{"formula": "BaPd5Ga3", "sg": "#63", "xc": "r²SCAN", "Re(ε) at 633 nm": -6.3, "Im(ε) at 633 nm": 16}